First-principles data

Task: estimate the PBEsol ΔSCF on r2SCAN geometries result for Na on Cu's site next to Zn on Cu's site in Cu2O (Pn-3m) (charge -1, atom: Na with 4 O at 2.16 to 2.48 Å, part of the defect) (remark: such values missed their lab check, which had only other elements).
Answer: core-level Na 1s binding-energy shift (relative to Na on Cu's site at charge 0) -0.63 eV